Computed values

According to DFT-PBEsol, a sheet of InS (+4.5% uniaxial strain along a shortest lattice vector) has an average nearest-neighbor distance of 2.515 Å, a vertical distance between the top and bottom atoms of 5.089 Å, a minimum first-shell coordination distance d_min of S of 2.515 Å, a maximum distance from S to its first-shell neighbors of 2.541 Å and an in-plane strain perpendicular to the loading direction of -1.399 %.
According to PBE+D3(BJ), Ga1 S2 Se2 V1 [Pm, monoclinic] (+2.4% shear, axes [001] and [010]) has an average nearest-neighbor distance of 2.377 Å, a minimum first-shell coordination distance d_min of Ga of 2.386 Å and a maximum distance from Ga to its first-shell neighbors of 2.590 Å.
According to PBE+D3(BJ), As3 B2 Sb1 [P-6m2, hexagonal] ((0001) in-plane biaxial strain of -2%) (remark: doubtful: the k-mesh, or the interpolation on it, may be too coarse) has an average nearest-neighbor distance of 2.197 Å, a minimum first-shell coordination distance d_min of Sb of 2.695 Å and a maximum distance from Sb to its first-shell neighbors of 2.695 Å.
According to DFT-PBE, Cd1 Cu1 O2 [R3m, rhombohedral] (uniaxial ε_[0001] = +1%, ε⊥ = 0) has an average nearest-neighbor distance of 2.044 Å, a minimum first-shell coordination distance d_min of Cu of 1.979 Å and a maximum distance from Cu to its first-shell neighbors of 2.032 Å.